{"compound": "MgCdZn2S4", "space_group": "Amm2", "system": "neutral Cd vacancy, 32-atom cell", "method": "PBEsol", "remark": "doubtful: the moment doesn't fit the electron count, so bands are partly filled on this k-mesh", "net spin magnetic moment per cell [Bohr magnetons]": 1.11, "highest spin moment of any atom [Bohr magnetons]": 0.175}
{"compound": "NbMo5", "space_group": "P2/m", "system": "(100) surface, 11.0 Å film", "method": "PBE", "average DOS within approximately ±0.2 eV of the Fermi level [states/eV per atom]": 0.873}